First-principles data

- LaAu2 (Cmmm, #65): AM05+SOC near-Fermi-level density of states (DOS, window half-width ≈ 0.4 eV) 0.712 states/eV per atom
- Ta7NbC4 (Pm, #6): HSE near-Fermi-level density of states (DOS, window half-width ≈ 0.4 eV) 0.176 states/eV per atom
- MnNiZn6 (I4/mmm, #139), at 6 GPa: MGGAC near-Fermi-level density of states (DOS, window half-width ≈ 0.4 eV) 0.315 states/eV per atom, largest on-site spin moment 3.369 μ_B
- PdInF6 (P-1, #2): GGA-PBEsol near-Fermi-level density of states (DOS, window half-width ≈ 0.4 eV) 0.472 states/eV per atom
- CrWO4 (P-1): optPBE-vdW near-Fermi-level density of states (DOS, window half-width ≈ 0.4 eV) 0.161 states/eV per atom, spin polarisation of the electronic states near the Fermi level 46.52 %, largest on-site spin moment 2.711 μ_B
- ZrCoSi (Pnma, #62), +2.4% biaxial strain in the (010) plane, other dimensions held: optPBE-vdW near-Fermi-level density of states (DOS, window half-width ≈ 0.4 eV) 0.774 states/eV per atom, E_strained − E_unstrained 18.84 meV atom⁻¹, half-trace of the in-plane stress tensor (compression negative) 8.007 GPa
- Cu2CdSiS4 (Aem2, #39): r2SCAN+SOC near-Fermi-level density of states (DOS, window half-width ≈ 0.4 eV) 0.207 states/eV per atom
- La2Sc3Ga2N7 (I4mm, #107): r²SCAN near-Fermi-level density of states (DOS, window half-width ≈ 0.4 eV) 0.226 states/eV per atom
- AgC4As3 (Ima2, #46): PBEsol+D3(BJ) near-Fermi-level density of states (DOS, window half-width ≈ 0.4 eV) 0.260 states/eV per atom
- MnNi2Sb (P4/mmm, #123), on the lattice of MnNi2As: SOGGA11 near-Fermi-level density of states (DOS, window half-width ≈ 0.4 eV) 0.714 states/eV per atom, largest on-site spin moment 2.601 μ_B
- NbMo2Si3C6 (P3m1): revTPSS near-Fermi-level density of states (DOS, window half-width ≈ 0.4 eV) 0.355 states/eV per atom
- Ca4As2ClI (R3m, #160), R3m order with 10% unlike pairs: MGGAC near-Fermi-level density of states (DOS, window half-width ≈ 0.4 eV) 0.506 states/eV per atom